| formula | system | theory | remark | result |
|---|---|---|---|---|
| initially unpassivated aluminum (100) surface with bromine adsorbed to an areal density of 0.8 atoms/nm² | 1.27 nm² cell | r²SCAN+rVV10 | - | average Bader charge, before surface modification, on surface Al atoms that receive 1 added Br 0.00 e; mean net atomic charge (Bader) after modification, surface Al with 1 added Br neighbors 0.35 e; pre-modification average Al–Al back-bond distance (bonds that remain unbroken) at surface Al sites that bind 1 added Br 2.840 Å; avg. Al-Al back bond length, modified surface, intact bonds, surface Al with 1 added Br 2.869 Å |
| hydroxylated m-HfO2(001) at a bridging OH coverage of 7.6 nm⁻² | C atom (in C5HF6O2; bonded to 3 F and C; one of 2 alike) of reacted hexafluoroacetylacetone (enol) (split into C5HF6O2 (on Hf) and H (on O)), coverage 0.95 per nm² | r²SCAN ΔSCF on r²SCAN+rVV10 geometries | not checked against measurements; other products may be lower | C 1s chemical shift relative to C bonded to 3 F and C in gas-phase Hhfac, mean of 2 such atoms -1.62 eV; initial-state part of the C 1s shift (relative to C bonded to 3 F and C in gaseous Hhfac, a mean over 2 such atoms) -0.69 eV; final-state (screening) part of the C 1s shift (relative to C bonded to 3 F and C in gaseous Hhfac, a mean over 2 such atoms) -0.93 eV |
| (101) face of alpha-cristobalite (SiO2) bearing 4.9 fluorine atoms per square nanometer | N atom (in C2H6N; bonded to 2 C, and to Si of the surface) of reacted ZrCp(NMe2)3 (split into C9H17FN2Zr (with F from the slab, with no bond to the surface) and C2H6N (on Si)), coverage 0.61 per nm² | r²SCAN+rVV10 | other products may be lower | smallest bond length d(N–C) 1.45 Å; longest N–C bond 1.46 Å; distance from adsorbate N to the bonded surface Si atom 1.68 Å; height relative to the topmost heavy atom of the surface before adsorption -0.2 Å |
| conversion of adsorbed CH3CH(CH)NC(CH3)NCH(CH2)CH3 and adsorbed oxygen into adsorbed CH3CH(CH)NC(CH3)NCH(CH)CH3 and adsorbed OH on Co(0001) | - | harmonic transition-state theory on rev-vdW-DF2 | this method missed its lab check on barriers; the barrier may be far too high, as the path may not begin at the reactant's lowest pose | base-10 logarithm of the per-site forward rate constant in s⁻¹ at 200 °C and unit coverages 1.7; base-10 logarithm of the per-site forward rate constant in s⁻¹ at 300 °C and unit coverages 3.8; base-10 logarithm of the per-site forward rate constant in s⁻¹ at 400 °C and unit coverages 5.2; log10 of the reverse rate constant in s⁻¹ at 300 °C, per site at unit coverages 3.8 |
| gaseous Ta(iPr)F4 | name: tetrafluoro(isopropyl)tantalum | binary-encounter-Bethe (BEB) theory on G0W0 levels//ωB97X-D3(BJ) | not checked against measurements | electron-impact total ionization cross section (TICS) at 100 eV 16.7 Å²; electron-impact total ionization cross section (TICS) at 200 eV 14.4 Å²; electron-impact total ionization cross section (TICS) at 500 eV 9.06 Å²; electron-impact total ionization cross section (TICS) at 1000 eV 5.65 Å² |
| intermediate 2 of the Sc(OH)F(H2O)-NHSc(OH)2(H2O) + HF2⁻ reaction in water (Sc–N scission, cluster model of ScN) | 3 further explicit waters, etchant at 1 mol/L, a path on which the metal first binds the new group; at this point: with the bond whole and a new group other than water on the metal | B3LYP-D4/C-PCM | - | Sc–N(leaving group) distance 2.261 Å |
| amorphous phase of In-Ga-Zn-O with 2:3:1 cation stoichiometry | Ga atom (bonded to 4 O; 2.69 Å from the defect) at interstitial H (charge -1; as H on metal; nearest metals Ga at 1.7 Å, Zn at 1.8 Å, Ga at 2.7 Å, Ga at 3.1 Å and In at 3.2 Å) | r2SCAN meta-GGA | such values missed their lab check; a learned potential made the glass; usually not the lowest form at this charge | quadrupole interaction constant C_Q of the ⁷¹Ga nucleus -14.7 MHz; quadrupolar asymmetry 0.72 |
| layered hexagonal AlN co-doped with 8.33 cat% Ca and 8.33 cat% Zr, held flat | clamped to the wurtzite phase's (0001) plane at -2% biaxial strain, one quasi-random Al40Ca4Zr4N48 cell | r²SCAN+rVV10 | - | volume/cation 20.24 Å3; lattice constant ratio (c/a) 1.506; σ∥ (mean in-plane stress, tensile positive) -38.2 GPa |